the [Cu(OH)3(H2O)] species in an aqueous medium (square-planar configuration, multiplicity 1) was studied in B3LYP-D4/C-PCM with no outer waters, where its maximum harmonic frequency ω_max equals 3788 cm^-1.

Within B3LYP-D4/C-PCM with no outer waters, the [Pb(C2H6O7P2)(H2O)3] species in an aqueous medium (roughly square pyramidal, singlet, ligand bound by 2 phosphoryl O, protonated at alcohol O and phosphoryl O ×2; ligand, in any protonation state: 1-hydroxyethane-1,1-diphosphonate) is found to have a maximum harmonic frequency ω_max of 3809 cm^-1.

[TeCl5]⁻ in aqueous solution (distorted square-pyramidal geometry, singlet state) was studied in B3LYP-D4/C-PCM with no outer waters, where its maximum harmonic frequency ω_max equals 324 cm^-1.

Within B3LYP-D4/C-PCM with no outer waters, the [Y(OH)(H2O)7]²⁺ complex in water (eight-coordinate dodecahedral, singlet spin state) is found to have a maximum harmonic frequency ω_max of 3838 cm^-1.

[SnF(H2O)5]³⁺ in aqueous solution (S = 0 state in an octahedral environment) was studied in B3LYP-D4/C-PCM with no outer waters, where its maximum harmonic frequency ω_max equals 3723 cm^-1.

the [Sc(NO3)(H2O)5]²⁺ complex in water (pentagonal bipyramidal, singlet, ligand bound by 2 O; ligand, in any protonation state: nitrate) was studied in B3LYP-D4/C-PCM with no outer waters, where its maximum harmonic frequency ω_max equals 3827 cm^-1.

the [Ca(C2H6O7P2)(H2O)5] species in an aqueous medium (capped trigonal prismatic, singlet, ligand bound by 2 phosphoryl O, protonated at alcohol O and phosphoryl O ×2; ligand, in any protonation state: 1-hydroxyethane-1,1-diphosphonate) was studied in B3LYP-D4/C-PCM with no outer waters, where its maximum harmonic frequency ω_max equals 3853 cm^-1.

VO2Cl2(OH)²⁻ (aq) (trigonal bipyramid, spin singlet) was studied in B3LYP-D4/C-PCM with no outer waters, where its maximum harmonic frequency ω_max equals 3765 cm^-1.

[InCl6]3− in water (S = 0 state in an octahedral environment) was studied in B3LYP-D4/C-PCM with no outer waters, where its maximum harmonic frequency ω_max equals 233 cm^-1.

the [Ru(HCO3)(OH)(H2O)4]⁺ cation in water (octahedral, doublet, ligand bound by 1 O, protonated at O; ligand, in any protonation state: carbonate) was studied in B3LYP-D4/C-PCM with no outer waters, where its maximum harmonic frequency ω_max equals 3806 cm^-1.

the [Pb(NH3)3(H2O)2]²⁺ complex in water (roughly square pyramidal, singlet) was studied in B3LYP-D4/C-PCM with no outer waters, where its maximum harmonic frequency ω_max equals 3842 cm^-1.

the [NbO(C2H6O7P2)(OH)(H2O)2] species in an aqueous medium (distorted octahedral, singlet, ligand bound by 2 phosphoryl O, protonated at alcohol O and phosphoryl O ×2; ligand, in any protonation state: 1-hydroxyethane-1,1-diphosphonate) was studied in B3LYP-D4/C-PCM with no outer waters, where its maximum harmonic frequency ω_max equals 3804 cm^-1.

Within B3LYP-D4/C-PCM with no outer waters, the [Fe(C6H5O7)(H2O)3] species in an aqueous medium (octahedral, sextet, ligand bound by 1 alcohol O and 2 carboxyl O, protonated at carboxyl O; ligand, in any protonation state: citrate) is found to have a maximum harmonic frequency ω_max of 3820 cm^-1.

Within B3LYP-D4/C-PCM with no outer waters, the [Ta(C4H4O5)(OH)3(H2O)] species in an aqueous medium (distorted octahedral, singlet, ligand bound by 1 alcohol O and 1 carboxyl O, protonated at carboxyl O; ligand, in any protonation state: L-malate) is found to have a maximum harmonic frequency ω_max of 3825 cm^-1.

Within B3LYP-D4/C-PCM with no outer waters, the [MgCl(OH)(H2O)4] species in an aqueous medium (S = 0 state in an octahedral environment) is found to have a maximum harmonic frequency ω_max of 3840 cm^-1.

Within B3LYP-D4/C-PCM with no outer waters, the [Sb(OH)4(H2O)2]⁺ cation in water (six-coordinate, distorted octahedral, singlet spin state) is found to have a maximum harmonic frequency ω_max of 3764 cm^-1.

the [Cu(NH2OH)2(H2O)4]²⁺ complex in water (octahedral, doublet, ligand bound by 1 O on N and 1 amine N, protonated at O on N and amine N; ligand, in any protonation state: hydroxylamine) was studied in B3LYP-D4/C-PCM with no outer waters, where its maximum harmonic frequency ω_max equals 3843 cm^-1.

aqueous [Ge(C4H3O6)(OH)3]²⁻ (trigonal bipyramidal, singlet, ligand bound by 1 alcohol O and 1 carboxyl O, protonated at alcohol O; ligand, in any protonation state: L-tartrate) was studied in B3LYP-D4/C-PCM with no outer waters, where its maximum harmonic frequency ω_max equals 3806 cm^-1.

Within B3LYP-D4/C-PCM with no outer waters, NH4⁺ in aqueous solution (singlet) is found to have a maximum harmonic frequency ω_max of 3520 cm^-1.

Within B3LYP-D4/C-PCM with no outer waters, aqueous [NbO(NH3)(OH)3(H2O)] (distorted octahedral, singlet) is found to have a maximum harmonic frequency ω_max of 3840 cm^-1.

Within B3LYP-D4/C-PCM with no outer waters, the [Ni(NH3)(H2O)5]²⁺ complex in water (spin-1 octahedral complex) is found to have a maximum harmonic frequency ω_max of 3827 cm^-1.

Within B3LYP-D4/C-PCM with no outer waters, the [Sn(NH3)5]²⁺ complex in water (roughly square pyramidal, singlet) is found to have a maximum harmonic frequency ω_max of 3572 cm^-1.

aqueous [In(C4H5O4)(OH)(H2O)4]⁺ (octahedral, singlet, ligand bound by 1 carboxyl O, protonated at carboxyl O; ligand, in any protonation state: succinate) was studied in B3LYP-D4/C-PCM with no outer waters, where its maximum harmonic frequency ω_max equals 3800 cm^-1.

Within B3LYP-D4/C-PCM with no outer waters, [In(C3H3NS)(H2O)5]³⁺ in aqueous solution (octahedral, singlet, ligand bound by 1 ring N; ligand, in any protonation state: thiazole) is found to have a maximum harmonic frequency ω_max of 3793 cm^-1.

Within B3LYP-D4/C-PCM with no outer waters, aqueous [WO2(H3SiO4)(OH)(H2O)2] (distorted octahedral, singlet, ligand bound by 1 O, protonated at O ×3; ligand, in any protonation state: silicate) is found to have a maximum harmonic frequency ω_max of 3818 cm^-1.

Within B3LYP-D4/C-PCM with no outer waters, the [Zn(OH)2(H2O)3] species in an aqueous medium (distorted trigonal bipyramidal, singlet) is found to have a maximum harmonic frequency ω_max of 3837 cm^-1.

Within B3LYP-D4/C-PCM with no outer waters, the [Al(H2NSO3)(H2O)5]²⁺ complex in water (octahedral, singlet, ligand bound by 1 sulfuryl O; ligand, in any protonation state: sulfamate) is found to have a maximum harmonic frequency ω_max of 3808 cm^-1.

Within B3LYP-D4/C-PCM with no outer waters, [Ru(C2H8N2)2(H2O)2]³⁺ in aqueous solution (octahedral, doublet, ligand bound by 4 amine N; ligand, in any protonation state: ethylenediamine) is found to have a maximum harmonic frequency ω_max of 3801 cm^-1.

the [Zr(C10H12N2O8)(H2O)2] species in an aqueous medium (dodecahedral, singlet, ligand bound by 2 amine N and 4 carboxyl O; ligand, in any protonation state: ethylenediaminetetraacetate) was studied in B3LYP-D4/C-PCM with no outer waters, where its maximum harmonic frequency ω_max equals 3817 cm^-1.

the [InI(H2O)5]²⁺ complex in water (S = 0 state in an octahedral environment) was studied in B3LYP-D4/C-PCM with no outer waters, where its maximum harmonic frequency ω_max equals 3796 cm^-1.

Within B3LYP-D4/C-PCM with no outer waters, the [In(NH3)3(OH)(H2O)2]²⁺ complex in water (S = 0 state in an octahedral environment) is found to have a maximum harmonic frequency ω_max of 3814 cm^-1.

Within B3LYP-D4/C-PCM with no outer waters, [VO2F2]⁻ in aqueous solution (T-4 geometry, singlet spin state) is found to have a maximum harmonic frequency ω_max of 1008 cm^-1.